Simulation summary

Crystal  System  Theory  Remark  Result
Si(111) surface with each topmost Si atom bonded to one H atom  etch step (*Si)GeBr3 + HCl(g) → *SiH + GeBr3Cl(g) (HCl breaking the last Ge-Si back bond), cell area 1.15 nm²  r2SCAN+rVV10  its k-points omit Γ, so the gap may be too wide  calculated gap of the thin slab with its surface states (before the step) 1.43 eV; calculated gap of the thin slab with its surface states (at the transition state) 0.84 eV; calculated gap of the thin slab with its surface states (after the step, with any gaseous product gone) 1.43 eV
a-SiO2 at a surface coverage of 4.1 OH/nm²  reaction O-H* + WF6 → O-WF5* + HF (first ligand exchange), cell area 1.45 nm²  HSE06-D3(BJ)//r2SCAN+rVV10  one patch of a glass that a learned potential made  calculated gap of the thin slab with its surface states (before the step) 7.32 eV; highest occupied level of the slab (before the step, relative to vacuum) -9.09 eV; lowest unoccupied level of the slab (before the step, relative to vacuum) -1.78 eV; calculated gap of the thin slab with its surface states (after the step, with any gaseous product gone) 4.19 eV; highest occupied level of the slab (after the step, with any gaseous product gone, relative to vacuum) -9.37 eV; lowest unoccupied level of the slab (after the step, with any gaseous product gone, relative to vacuum) -5.18 eV
H-terminated Si0.5Ge0.5(100)-(2×1) with one H per dimer atom  etch step (*Si)GeH3 → *SiH + GeH2(g) (GeH2 leaving; once the site has reacted with 2 H2), reactant geometry at the Ge center: r(Ge-H) = 1.53, 1.53, 1.54 Å, r(Ge-Si) = 2.39 Å, the 1.53 and 2.39 Å bonds both dissociate, in-plane cell area 1.22 nm²  HSE06-D3(BJ)//r2SCAN+rVV10  its k-points omit Γ, so the gap may be too wide; may include the relief of strain in an etched pit; one random arrangement of the alloy  calculated gap of the thin slab with its surface states (after the step, with any gaseous product gone) 2.20 eV; highest occupied level of the slab (after the step, with any gaseous product gone, relative to vacuum) -5.28 eV; lowest unoccupied level of the slab (after the step, with any gaseous product gone, relative to vacuum) -3.08 eV
fluorinated bixbyite In2O3(111) surface with 3.4 bridging F/nm²  etch step HCl(g) → Cl (on 3 In) + H (on 1 O) (HCl splitting its H-Cl bond, starting over In and O), cell area 1.78 nm²  HSE06-D3(BJ)//r2SCAN+rVV10  -  calculated gap of the thin slab with its surface states (before the step) 2.70 eV; highest occupied level of the slab (before the step, relative to vacuum) -7.98 eV; lowest unoccupied level of the slab (before the step, relative to vacuum) -5.27 eV; calculated gap of the thin slab with its surface states (with the products adsorbed) 2.70 eV
NH2/NH-terminated β-Si3N4(0001) (6.0 and 6.0 nm⁻², respectively)  reaction N-H* + SiH2Cl2 → N-SiHCl2* + H2 (first ligand exchange), cell area 1.50 nm²  HSE06-D3(BJ)//r2SCAN+rVV10  other bonds change too  calculated gap of the thin slab with its surface states (after the step, with any gaseous product gone) 4.50 eV; highest occupied level of the slab (after the step, with any gaseous product gone, relative to vacuum) -5.41 eV; lowest unoccupied level of the slab (after the step, with any gaseous product gone, relative to vacuum) -0.91 eV
amorphous Si2N2O with 1.7 NH2, 3.4 OH and 3.4 NH per nm²  etch step (*N)(*O)2Si(NH2) + HF(g) + H2O(g) → (*N)(*O)2SiF + H2O(g) + NH3(g) (HF replacing NH2, with H2O as the proton's relay), at the Si that starts bonded to O at 1.63, O at 1.64, N at 1.71 and N at 1.72 Å, whose 1.71 Å bond breaks, 1.18 nm² cell  HSE06-D3(BJ)//r2SCAN+rVV10  one patch of a glass that a learned potential made; one site of one small amorphous model; the surface is metastable, as it has a lower form  calculated gap of the thin slab with its surface states (before the step) 5.19 eV; highest occupied level of the slab (before the step, relative to vacuum) -6.25 eV; lowest unoccupied level of the slab (before the step, relative to vacuum) -1.06 eV
Ge(110), with one H on each top Ge atom  etch step (*Ge)(*GeH)2GeF + HCl(g) → (*Ge)(*GeH)GeClF + *GeH2 (HCl breaking the Ge-Ge chain bond), 1.36 nm² cell  HSE06-D3(BJ)//r2SCAN+rVV10  its k-points omit Γ, so the gap may be too wide  calculated gap of the thin slab with its surface states (before the step) 2.48 eV; highest occupied level of the slab (before the step, relative to vacuum) -5.36 eV; lowest unoccupied level of the slab (before the step, relative to vacuum) -2.88 eV; calculated gap of the thin slab with its surface states (at the transition state) 1.89 eV; calculated gap of the thin slab with its surface states (with the products adsorbed) 2.32 eV
bare a-InGaZnO4  etch step *InF + HF(g) → *InF-F + H (on 1 O) (HF splitting its H-F bond; once the site has reacted with 1 HF), at a site with one In that starts bonded to O at 1.98, O at 2.07, O at 2.15, O at 2.56 and F at 2.09 Å, 1.16 nm² cell  HSE06-D3(BJ)//r2SCAN+rVV10  one patch of a glass that a learned potential made  calculated gap of the thin slab with its surface states (before the step) 2.91 eV; highest occupied level of the slab (before the step, relative to vacuum) -7.64 eV; lowest unoccupied level of the slab (before the step, relative to vacuum) -4.73 eV; calculated gap of the thin slab with its surface states (with the products adsorbed) 3.03 eV
H/Si(001)-(2×1) surface subjected to −1.5% in-plane biaxial strain  neutral Sb atom on Si's site, cell area 2.29 nm²  HSE06-D3(BJ)//r2SCAN+rVV10  its electronic state is in doubt; its k-points omit Γ, so the gap may be too wide  calculated gap of the thin slab with its surface states (with Sb in the second atomic layer) 0.10 eV; highest occupied level of the slab (with Sb in the second atomic layer, relative to vacuum) -3.46 eV; lowest unoccupied level of the slab (with Sb in the second atomic layer, relative to vacuum) -3.35 eV